{"formula": "Ba4Au3Ga", "sg": "Pmm2", "xc": "r²SCAN+rVV10", "magnetic moment per atom [Bohr magnetons per atom]": 0.00}
{"formula": "orthorhombic Mn2Ir", "sg": "No. 63", "xc": "r²SCAN", "magnetic moment per atom [Bohr magnetons per atom]": 0.00}
{"formula": "Mo2OsB2", "sg": "Pnnm", "xc": "r²SCAN", "magnetic moment per atom [Bohr magnetons per atom]": 0.00}
{"formula": "monoclinic Sc5O7", "sg": "No. 12", "xc": "PBEsol", "magnetic moment per atom [Bohr magnetons per atom]": 0.00}